Computed values

Task: estimate the rev-vdW-DF2 result for the bond-breaking step CH₃CH₂OH* → CH₂CH₂OH* + H* on oxygen-precovered molybdenum (110), 10.7 O nm⁻² (A = 1.12 nm²) (remark: not checked against measurements; the layer rearranges into a lower form than its reference; the layer has a lower arrangement that the search missed).
Answer: reaction energy (each species adsorbed separately) 0.03 eV

Task: estimate the HSE06 on r2SCAN geometries result for an O atom (bonded to 1 In and 2 Ga; 3.37 Å from the defect) at an O vacancy holding two H (charge 0; as two H on metals; the missing O was bonded to 1 In, 1 Ga and 2 Zn; nearest metals Zn at 1.9 Å, Zn at 2.0 Å, In at 2.2 Å, Ga at 2.3 Å and Ga at 3.6 Å) in amorphous oxide with a metal composition of In:Ga:Zn = 1:4:1 (remark: such values missed their lab check; a learned potential made the glass; includes a lasting rearrangement of the glass).
Answer: quadrupole coupling C_Q of ¹⁷O 5.66 MHz

Q: What does r2SCAN+rVV10 give for W(CO)₆/Pd(111), clean surface (coverage 0.95 per nm², reacted: split into WC5O5 (on Pd) and CO (on Pd), 1 W-C bond opened) (remark: this method missed its lab check; other products may be lower)?
A: The reactive adsorption energy from the gas (negative if exothermic) is -4.23 eV.

Task: estimate the r2SCAN+rVV10 result for tetragonal (P42/nmc) Hf0.5Zr0.5O2 with La on 6.25% of the cation sites and Cl on 3.12% of the anion sites (stress-free, one quasi-random Hf15Zr15La2O62Cl2 cell) (remark: the tetragonal cell is distorted, and is tetragonal only on average).
Answer: mean Born effective charge of La 4.33 e, mean Born effective charge of Hf 5.24 e, mean Born effective charge of Zr 5.29 e, mean Born effective charge of Cl -1.23 e and mean Born effective charge of O -2.65 e

Task: estimate the ωB97M-V/SMD//B3LYP-D4 result for W–O bond cleavage in WO₂(OH)-OWO₂OH (a cluster model of WO₃) by F⁻ in aqueous solution (1 further explicit water, etchant at 1 M, pathway in which the metal is attacked first by the new group) (remark: this method missed its lab check; rough, as its top isn't a saddle; the metal has fewer neighbors than in many solids, so may react far more easily than its film; the metal may hold too few waters; with so few waters the barrier may be far off; ωB97M-V's barriers on metals are below measured ones; forms with a further bridge, which can be much lower, were left out).
Answer: gas-phase electronic part of the Gibbs energy barrier at 25 °C -7.6 kJ/mol, continuum solvation part of the Gibbs energy barrier at 25 °C 52.3 kJ/mol, zero-point part of the Gibbs energy barrier at 25 °C -7.3 kJ/mol, thermal enthalpy part of the Gibbs energy barrier at 25 °C -1.1 kJ/mol and entropic (-TΔS) part of the Gibbs energy barrier at 25 °C 3.4 kJ/mol

Task: estimate the hybrid DFT (HSE06) result for B on Si's site next to interstitial Ni in diamond cubic Si in Fd-3m (charge 0, spin 1/2, about Cs symmetry, nucleus: Si with 4 Si at 2.36 to 2.40 Å and 1 Ni at 2.77 Å, 2.77 Å from the atom with the most spin) (remark: the isotropic part lacks core polarization).
Answer: principal ²⁹Si hyperfine value (smallest in size) -23.0 MHz, principal ²⁹Si hyperfine value (middle in size) -23.1 MHz and principal ²⁹Si hyperfine value (largest in size) -29.1 MHz

Task: estimate the r2SCAN+rVV10//rev-vdW-DF2 result for the reaction Ir(CH2CHCHCH2)Cp(g) + 2/11 (CH3)3CNH2(g) → Ir(s) + CpH(g) + 25/22 CH2CHCHCH2(g) + 2/11 HCN(g) (remark: this method missed its lab check, putting depositions too far uphill).
Answer: electronic reaction energy 0.31 eV, reaction free energy with each gas at 1 bar (200 °C) -0.79 eV, reaction free energy with each gas at 1 bar (300 °C) -1.00 eV and reaction free energy with each gas at 1 bar (400 °C) -1.21 eV

Task: estimate the LAK with a full core hole on r2SCAN geometries result for an O atom (neighbours Ga at 1.89 Å (which has 4 O), Ga at 1.95 Å (5 O), In at 2.31 Å (6 O), In at 2.57 Å (6 O)) in amorphous InGaO_x (In/Ga = 1/5) (sample 7, generated by quenching, no defect introduced, smeared by 1 eV, energy axis anchored to the peak position measured for ZnO) (remark: such values missed their lab check; a learned potential made the glass).
Answer: onset of the O K-edge absorption (where the cross-section reaches 0.25 Mb) 532.31 eV, centroid of the O K-edge absorption (over 528 to 548 eV) 538.56 eV, peak energy of the O K-edge absorption (1st of 2 peaks) 533.6 eV and peak energy of the O K-edge absorption (2nd of 2 peaks) 539.9 eV

Q: What does DFT (PBEsol) give for the band of the C-C stretch of CH bonded to two C and Ru (mixed with the bend of CH bonded to two C and two Ru; the 2nd highest in wavenumber of 4 such; one mode per cell) at the reacting site after the step RuCp2 → C10H9Ru* + H* (RuCp2 dissociates at a C-H bond of a ring) on adsorbate-free Ru(0001) (simulation cell of 1.0 nm²) (remark: the product may have lower forms)?
A: The mean length of the stretching bonds is 1.439 Å.

Task: estimate the r2SCAN ΔSCF on r2SCAN+rVV10 geometries result for a C atom (in C12H30N4W; bonded to N and 3 C; C-N 1.51 Å, C-C 1.53 to 1.54 Å) of reacted W(NtBu)2(NMe2)2 (turned into C12H31N4OW (with OH from the slab, on Hf and O)) on hydroxylated monoclinic HfO₂ (-111) facet with 2.3 terminal OH and 2.3 μ-OH groups per nm² (coverage = 0.57/nm2) (remark: not checked against measurements; other products may be lower).
Answer: core-level C 1s binding-energy shift (relative to C bonded to N and 3 C in gaseous W(NtBu)2(NMe2)2) -0.43 eV, initial-state part of the C 1s shift (relative to C bonded to N and 3 C in gaseous W(NtBu)2(NMe2)2) 0.58 eV and final-state (screening) part of the C 1s shift (relative to C bonded to N and 3 C in gaseous W(NtBu)2(NMe2)2) -1.01 eV

Task: estimate the r2SCAN ΔSCF on r2SCAN+rVV10 geometries result for an N atom (in a molecule with no bond to the surface; bonded to B and 2 C; accepting an H bond from O; one of 3 alike) of intact adsorbed B(NMe2)3 on α-cristobalite SiO₂(101) slab with single (Q3) silanols at a coverage of 4.9 nm⁻² (coverage = 0.61/nm2) (remark: its lab check passed, but had no case like this).
Answer: core-level N 1s binding energy (from the vacuum level of the adsorbate-free surface, calibrated to one measured line) 404.50 eV

Q: What does RPBE//rev-vdW-DF2 give for CH₃I adspecies on the Al termination of NiAl(100) (remark: the same calculation in rev-vdW-DF2 missed its lab check on binding energies)?
A: The harmonic free energy of adsorption at 10 Pa (200 °C) is 0.87 eV, the harmonic free energy of adsorption at 10 Pa (300 °C) is 1.08 eV and the harmonic free energy of adsorption at 10 Pa (400 °C) is 1.29 eV.

Q: What does RPBE ΔSCF on r2SCAN+rVV10 geometries give for an O atom (bonded to C, and to Co of the surface; one of 2 alike) of intact adsorbed CoCp(CO)2 on adsorbate-free Co(0001) (coverage = 1.19/nm2) (remark: not checked against measurements)?
A: The core-level O 1s binding-energy shift (relative to O bonded to C in gaseous CoCp(CO)2, after adding the adsorbate-free surface's work function) is -3.29 eV.

Task: estimate the DFT (r2SCAN) result for interstitial Ag in TiSi in Pnma (remark: not checked against measurements; it pushes an atom of Si off its site).
Answer: solution energy (against bulk Ag) 5.32 eV

Q: What does r2SCAN molecular dynamics give for the recoil ejection of S from the surface of GaAs(100)-(2×2), ending in As-S pairs (kick along the outward normal to the S atom, which has 2 S-Ga and 1 S-As bonds to the surface and lies 0.35 Å below the highest atom, 1.28 nm² cell at 0 K, one trajectory after a recoil of 7.263 eV)?
A: The rise of the S (at 8.2 fs) is 0.53 Å, the rise of the S (at 17.11 fs) is 1.07 Å, the rise of the S (at 25.59 fs) is 1.51 Å, the rise of the S (at 37.97 fs) is 2.03 Å, the rise of the S (at 53.56 fs) is 2.54 Å and the rise of the S (at 71.24 fs) is 3.02 Å.

Task: estimate the r2SCAN+rVV10 result for the etch step (*C)2(*CH)CH + Cl2(g) → (*C)2CHCl + *CHCl (Cl2 breaking the C-C dimer bond) on diamond(100)-(2×1) with H on both atoms of every dimer, one each (cell area 1.01 nm²) (remark: not checked against measurements).
Answer: reaction energy (from the separated reactants to the product) 1.75 eV and reaction energy (from the separated reactants to the product, at the best site found) 1.02 eV